First-principles data

Q: What does r2SCAN give for an O atom (neighbours Ga at 1.84 Å (which has 5 O), Ga at 1.89 Å (5 O), Ga at 2.01 Å (6 O)) in a-In–Ga–Zn–O with cation ratio In:Ga:Zn = 1:4:1 (quenched, defect-free, sample ID 3) (remark: not checked against measurements; a learned potential made the glass)?
A: The O 1s XPS binding energy shift (initial-state approximation) referenced to the mean of all O sites in the defect-free film is -0.51 eV.

Q: What does r2SCAN give for an O atom (bonded to 3 In and 1 Ga; 3.10 Å from the defect) at an O vacancy (charge +2; the missing O was bonded to 2 In and 2 Zn; nearest metals Zn at 2.2 Å, In at 2.5 Å, Zn at 2.6 Å, In at 2.7 Å and Zn at 3.6 Å) in a-In–Ga–Zn–O with cation ratio In:Ga:Zn = 3:1:1 (remark: not checked against measurements; a learned potential made the glass; without the cell's charged background, about 0.2 eV higher per unit of positive charge; with the core hole its sign may differ)?
A: The O 1s XPS binding energy shift (initial-state approximation) referenced to the mean of all O sites in the defect-free film is 0.02 eV and the defect-induced initial-state shift in the O 1s binding energy of the same atom is 0.29 eV.